{"formula": "TiNiZnIn", "sg": "F-43m, #216", "case": "Vac_Zn^{0} center, 32-atom supercell", "xc": "DFT (PBEsol)", "density of states within about 0.4 eV of the Fermi level [states/eV per atom]": 0.523}
{"formula": "Ni7Li5", "sg": "Pmm2, #25", "xc": "DFT (PBEsol)", "energy of formation [eV/atom]": 0.03}
{"formula": "Zr2S", "sg": "P-3m1, #164", "case": "(11-20) slab, slab thickness = 7.0 Å", "xc": "HISS", "remark": "doubtful: it includes the strain energy of another functional's geometry", "surface energy [J/m2]": 1.88}
{"formula": "L12 Pt3Sn", "sg": "Pm-3m", "case": "(111) surface, 6.9 Å film", "xc": "r2SCAN+SOC", "work function [eV]": 5.07}
{"formula": "YScRuAg", "sg": "P4mm, #99", "case": "(110) slab, slab thickness = 4.7 Å", "xc": "r2SCAN+rVV10", "remark": "doubtful: it includes the strain energy of another functional's geometry", "surface energy [J/m2]": 1.46}
{"formula": "Ca2NiCuSn4", "sg": "Amm2, #38", "case": "(010) slab, slab thickness = 6.5 Å", "xc": "PET-OMat-S (machine-learned potential)", "remark": "doubtful: the cell's symmetry or starting geometry may have kept it from a lower structure", "surface energy [J/m2]": 0.62}
{"formula": "Ti2Sn2SSe7", "sg": "P3m1, #156", "case": "Se_i^{0} center, 36-atom supercell", "xc": "HSEsol", "remark": "doubtful: the cells may differ in a second way, such as a distortion that only some of them made, so their differences needn't come from the stated change", "theoretical gap between filled and empty levels [eV]": 0.000}
{"formula": "AuCu5", "sg": "P-62m", "case": "neutral Cu vacancy (next to 2 Au and 10 Cu), 36-atom cell", "xc": "AM05", "density of states within about 0.4 eV of the Fermi level [states/eV per atom]": 0.305}
{"formula": "NaIrS2", "sg": "P-3m1, #164", "case": "(10-10) slab, slab thickness = 15.7 Å", "xc": "r2SCAN meta-GGA", "ionization energy [eV]": 4.68}
{"formula": "MgHg4Te5", "sg": "R3m, #160", "case": "(010) slab, slab thickness = 4.6 Å", "xc": "HISS", "electron affinity [eV]": 3.38}
{"formula": "rock-salt SnTe", "sg": "Fm-3m", "case": "Ti substituting for Sn, 1 in 16", "xc": "PBEsol+SOC", "remark": "doubtful: the moment doesn't fit the electron count, so bands are partly filled on this k-mesh", "net spin moment of the cell [μB]": 1.736, "largest spin moment on one atom [μB]": 1.320, "largest orbital moment on one atom, in size [μB]": 0.207}
{"formula": "Mg3Au2In", "sg": "Pmc21, #26", "case": "Pb_In center, site fraction 1/4", "xc": "r2SCAN+SOC", "density of states within about 0.4 eV of the Fermi level [states/eV per atom]": 0.287}
{"formula": "Sr2AsI", "sg": "R-3m, #166", "case": "(11-20) slab, slab thickness = 18.2 Å", "xc": "PBEsol+D3", "theoretical band gap [eV]": 1.31}
{"formula": "CdZn2Se3", "sg": "Cc, #9", "case": "(010) slab, slab thickness = 18.4 Å", "xc": "DFT-LDA", "theoretical smallest direct gap [eV]": 1.094}
{"formula": "NbCo", "sg": "P63/mmc", "case": "(10-10) surface, 8.6 Å film", "xc": "HSE06 hybrid DFT", "remark": "doubtful: it includes the strain energy of another functional's geometry", "surface energy [J/m2]": 2.79}
{"formula": "Mg3HfCo8", "sg": "P3m1, #156", "case": "Au_Co center (site 2 of 4), site fraction 1/24", "xc": "DFT (PBEsol)", "density of states within about 0.4 eV of the Fermi level [states/eV per atom]": 1.096, "spin polarisation near the Fermi level [%]": -44.09, "net spin moment of the cell [μB]": 25.65, "largest spin moment on one atom [μB]": 1.389}